Simulation summary

* In4Al3P4As3 (space group Cm), phosphorus-site antimony (site 3 of 4), substituted fraction x = 1/12: DFT-LDA (remark: doubtful: it includes the strain energy of another functional's geometry) substitution energy 0.89 eV
* body-centered tetragonal In, substitutional niobium dopant, substituted fraction x = 1/32: HSE06 hybrid DFT DOS near E_F (about ±0.4 eV) 0.405 states/eV per atom